DFT results

monoclinic UCs2I4Cl2 (No. 12); r2SCAN+U; effective density of valence states at 300 K 3.3e+19 per cm³; distance to the next valence band of its spin 0.19 eV; distance to the valence top of the other spin 0.38 eV
TlZrS<sub>2</sub>Cl (P2<sub>1</sub>/m); r2SCAN+rVV10; computed least direct gap 1.41 eV; computed band gap with spin-orbit coupling 1.40 eV
La-Cu-Ga compound La<sub>6</sub>CuGa (I4/mmm); r2SCAN; net magnetic moment 0.00 μB per atom
zirconium nitride (Zr<sub>15</sub>N<sub>16</sub>) (P-1); r2SCAN; elastic constant (C11) 449 GPa; elastic constant (C12) 144 GPa; elastic constant (C13) 150 GPa; elastic constant (C22) 473 GPa; elastic constant (C23) 123 GPa; elastic constant (C33) 470 GPa
Sr-Ag-Al compound Sr<sub>2</sub>AgAl<sub>3</sub> (Cm); r2SCAN; elastic constant (C11) 74.5 GPa; elastic constant (C12) 34.8 GPa; elastic constant (C13) 19.9 GPa; elastic constant (C22) 92.4 GPa; elastic constant (C23) 31.7 GPa; elastic constant (C33) 79.5 GPa
actinium scandium iridium oxide (AcScIrO<sub>6</sub>) (P312); r2SCAN; mean Bader basin volume (Sc) 8.3 Å³; mean Bader basin volume (Ac) 22.8 Å³; mean Bader basin volume (Ir) 10.6 Å³; mean Bader basin volume (O) 14.9 Å³
Cs2PdAuBr6 (I4/mmm); r2SCAN+rVV10; unscreened plasma energy of free electrons 3.36 eV; least unscreened plasma energy over polarisations 1.53 eV; lowest plasmon 2.65 eV; width of clear window above plasmon 0.00 eV; plasmonic quality −ε1/ε2 at 633 nm 0.45; sunlight absorbed by an opaque piece 56 %
C<sub>22</sub>H<sub>24</sub>CoN<sub>4</sub>O<sub>8</sub> (P-1); r2SCAN+rVV10; net magnetic moment 0.05 μB per atom
NH<sub>4</sub>Zn(NH<sub>3</sub>)PO<sub>4</sub> (P2<sub>1</sub>/c); r2SCAN+rVV10; electrons per atom (filled shells, Zn 3d) 9.9; band centre from the valence band top (filled shells, Zn 3d) -3.83 eV; electrons per atom (filled shells, P 3p) 1.1; band centre from the valence band top (filled shells, P 3p) -4.65 eV; electrons per atom (filled shells, O 2p) 5.1; band centre from the valence band top (filled shells, O 2p) -2.47 eV
Ca-Zn-Ga compound Ca<sub>3</sub>ZnGa (Cmcm); r2SCAN; permittivity at 633 nm (ε1) -9.1; permittivity at 633 nm (ε2) 8.6
NbMo2 (Fmmm); r2SCAN; resistivity times mean free path along worst axis 8.11 ×10⁻¹⁶ Ω m²
Sc8Ag2Al (C2/m); r2SCAN; mean Bader charge (Sc) 0.84 e; mean Bader charge (Ag) -2.12 e; mean Bader charge (Al) -2.35 e